{"compound": "CoCp2 adsorbed on α-cristobalite SiO2(101) with 4.9 F per nm²", "system": "coverage 0.61 per nm², intact", "method": "ωB97M-V//r²SCAN+rVV10", "remark": "not checked against measurements", "adsorption energy, defined as E(adsorbate/surface) − E(surface) − E(free adsorbate) [eV]": -0.50}
{"compound": "NH-precovered Mo(110) (9.1 NH per nm²) with adsorbed Mo(C6H6)(CO)3", "system": "in-plane cell area 1.75 nm²", "method": "rev-vdW-DF2", "remark": "this method missed its lab check on clean surfaces; the layer rearranges into a lower form than its reference", "energy of adsorption (negative = exothermic) [eV]": -3.79}
{"compound": "Si3H8 adsorbed on Si-terminated TaSi2(10-12) precovered with 7.9 CH3O per nm²", "system": "1.53 nm² cell", "method": "rev-vdW-DF2", "remark": "this method missed its lab check on clean surfaces; the surface itself rearranges; the layer rearranges into a lower form than its reference; an adsorbed state may be short-lived; it may split as it lands; the layer has a lower arrangement that the search missed; the search may have missed a lower arrangement of the layer; may include a further rebuilding of the surface", "energy of adsorption (negative = exothermic) [eV]": -0.38}
{"compound": "EtCpH adsorbed on Ni/Si-terminated NiSi(111) precovered with 1.9 (EtCp) per nm²", "system": "1.54 nm² cell, EtCpH: 1-ethylcyclopentadiene", "method": "r²SCAN+rVV10//rev-vdW-DF2", "remark": "the same calculation in rev-vdW-DF2 missed its lab check on clean surfaces", "energy of adsorption (negative = exothermic) [eV]": -2.09}
{"compound": "HNMe2 adsorbed on hydroxylated monoclinic ZrO2(-111), with 2.3 terminal OH, 2.3 bridging OH and 2.3 H2O per nm²", "system": "adsorbed as the whole molecule, 0.75 per square nanometre", "method": "ωB97M-V//r²SCAN+rVV10", "remark": "not checked against measurements", "adsorption energy, defined as E(adsorbate/surface) − E(surface) − E(free adsorbate) [eV]": -1.30}
{"compound": "fluorine adatom on Si-terminated Mo3Si(110) bearing 17.7 preadsorbed fluorine atoms per square nanometre", "system": "in-plane cell area 1.35 nm²", "method": "optB88-vdW//rev-vdW-DF2", "remark": "the same calculation in rev-vdW-DF2 missed its lab check on clean surfaces; the surface itself rearranges; the layer rearranges into a higher form than its reference, and a lower one may exist", "energy of adsorption (negative = exothermic) [eV]": -3.95, "change in adsorption energy relative to the clean surface (positive = weaker binding) [eV]": 1.13}
{"compound": "adsorbed SiCl2F2 on the mixed Ru/Si-terminated (110) surface of CsCl-type RuSi with a precoverage of 12.3 F atoms per nm²", "system": "in-plane cell area 0.97 nm²", "method": "RPBE//rev-vdW-DF2", "remark": "the same calculation in rev-vdW-DF2 missed its lab check on clean surfaces; the surface itself rearranges; the layer rearranges into a lower form than its reference; the layer has a lower arrangement that the search missed; may include a further rebuilding of the surface", "energy of adsorption (negative = exothermic) [eV]": 0.14, "change in adsorption energy relative to the clean surface (positive = weaker binding) [eV]": -0.11}
{"compound": "PF3 adsorbed at 15.3 Si nm⁻² precoverage on the Ni-terminated δ-Ni2Si(100) surface (axes b<a<c)", "system": "in-plane cell area 1.05 nm²", "method": "rev-vdW-DF2", "remark": "this method missed its lab check on clean surfaces", "energy of adsorption (negative = exothermic) [eV]": -0.32}
{"compound": "RuCp2 adsorbed on bare α-Al2O3(1-102)", "system": "adsorbed as the whole molecule, 0.82 per square nanometre", "method": "ωB97M-V//r²SCAN+rVV10", "remark": "not checked against measurements", "adsorption energy, defined as E(adsorbate/surface) − E(surface) − E(free adsorbate) [eV]": -0.89}
{"compound": "CO on GaN(0001) with a 3/4-monolayer H termination on surface Ga (25% of top Ga uncapped)", "system": "adsorbed as the whole molecule, 0.95 per square nanometre", "method": "r²SCAN+rVV10", "remark": "not checked against measurements; the slab has an unscreened polarization field", "adsorption energy, defined as E(adsorbate/surface) − E(surface) − E(free adsorbate) [eV]": -0.83}
{"compound": "O2* on Al/Cu-terminated θ-CuAl2(101)", "method": "r²SCAN+rVV10//rev-vdW-DF2", "remark": "the same calculation in rev-vdW-DF2 missed its lab check; some starts fell apart, so it may be short-lived", "energy of adsorption (negative = exothermic) [eV]": -3.01, "E_form using H2O gas and H2 gas as references [eV]": 1.96}
{"compound": "Ir(Me-amd)(CO)2 adsorbed on Ir(111) precovered with 6.2 CN per nm²", "system": "1.61 nm² cell, Me-amd: N,N'-dimethylacetamidinate", "method": "optB88-vdW//rev-vdW-DF2", "remark": "the same calculation in rev-vdW-DF2 missed its lab check on clean surfaces; the layer rearranges into a higher form than its reference, and a lower one may exist; the search may have missed a lower arrangement of the layer", "energy of adsorption (negative = exothermic) [eV]": -4.20}